Simulation summary

F/Si(100) at a coverage of 13.5 atoms/nm² (starting from the clean p(2×2) buckled-dimer surface), one impact of a neutral 50 eV Ar atom, incident along the surface normal, aim point 0.1 Å from the topmost Si, trajectory 1.30 Å from one F (0.8 Å above the top) and 1.50 Å from another F (0.6 Å above the top), T = 0 K
functional: r²SCAN molecular dynamics
remark: one trajectory, not a mean
projectile–F d_min over the whole run: 1.67 Å
projectile–Si d_min over the whole run: 1.36 Å
maximum recoil energy Er,max of Si slab atoms: 24.00 eV
maximum recoil energy Er,max of F slab atoms: 6.67 eV